{"compound": "Si-site vacancy in the interface region of SiO₂ on a 4H-SiC(112̄0) substrate", "system": "6.8 Å into the 4H-SiC from interface 1, at a site bonded to 4 C", "method": "HISS", "remark": "one site in one model; the same calculation in HSE06 missed its lab check", "defect effective U parameter centered on charge state -2 [eV]": 0.36, "defect effective U parameter centered on charge state -3 [eV]": 0.53}